First-principles data

compound; symmetry; experiment; theory; DMC cohesive energy [eV/atom]
CsSrI3; Pnma; -; diffusion Monte Carlo on cohesion (with LDA's fixed nodes); 3.26
Br2O5; P21/c; -; diffusion Monte Carlo on cohesion (with LDA's fixed nodes); 1.81
MgAl2SiN4; Pmn21; -; diffusion Monte Carlo on cohesion (with LDA's fixed nodes); 5.61
Cs6Ba2CaI12; R-3; -; diffusion Monte Carlo on cohesion (with LDA's fixed nodes); 3.22
ZrBr4; P2/c; ZrBr4 (Pa-3): cohesive energy = 3.75 eV per atom (heats of formation); diffusion Monte Carlo on cohesion (with LDA's fixed nodes); 3.94
chalcopyrite BeSiAs2; -; -; diffusion Monte Carlo on cohesion (with LDA's fixed nodes); 3.78
KSrBe2(BO3)2F; P63/m; -; diffusion Monte Carlo on cohesion (with LDA's fixed nodes); 5.95
Al4Si4C7; R-3m; -; diffusion Monte Carlo on cohesion (with LDA's fixed nodes); 5.99
Al5B3C6; Cm; -; diffusion Monte Carlo on cohesion (with LDA's fixed nodes); 5.88
AlAsO4; Cmmm; -; diffusion Monte Carlo on cohesion (with LDA's fixed nodes); 5.19
PI3; P63; -; diffusion Monte Carlo on cohesion (with LDA's fixed nodes); 1.83
beta-SiC; -; cohesive energy = 6.34 eV per atom (β (cubic)); diffusion Monte Carlo on cohesion (with LDA's fixed nodes); 6.47
orpiment (As2S3); -; As2S3 (phase not stated): cohesive energy = 3.32 eV per atom (heats of formation); diffusion Monte Carlo on cohesion (with LDA's fixed nodes); 3.08
zinc blende AlP; -; cohesive energy = 4.2 eV per atom (zincblende); diffusion Monte Carlo on cohesion (with LDA's fixed nodes); 4.21
rutile-type ZrO2; P42/mnm; ZrO2 (phase not stated): cohesive energy = 7.7 eV per atom (heat of atomization, solid oxide); diffusion Monte Carlo on cohesion (with LDA's fixed nodes); 7.60
Si3B2N6; R-3c; -; diffusion Monte Carlo on cohesion (with LDA's fixed nodes); 5.70
Ba3SiO; Pnma; -; diffusion Monte Carlo on cohesion (with LDA's fixed nodes); 3.92
Cs4(CN)Br3; R3m; -; diffusion Monte Carlo on cohesion (with LDA's fixed nodes); 3.72
α-As2Te3; -; cohesive energy = 2.64 eV per atom (heats of formation); diffusion Monte Carlo on cohesion (with LDA's fixed nodes); 2.59
Sb5B22N22H2Br7F2; P1; -; diffusion Monte Carlo on cohesion (with LDA's fixed nodes); 5.73
Cs4(CN)I3; R3m; -; diffusion Monte Carlo on cohesion (with LDA's fixed nodes); 3.52
BaC3P3O9NH10; P-1; -; diffusion Monte Carlo on cohesion (with LDA's fixed nodes); 4.59
CaTe; P63/mmc; CaTe (Fm-3m): cohesive energy = 662 kJ/mol (heats of formation); diffusion Monte Carlo on cohesion (with LDA's fixed nodes); 4.08
NaSbN2; I-42d; -; diffusion Monte Carlo on cohesion (with LDA's fixed nodes); 3.39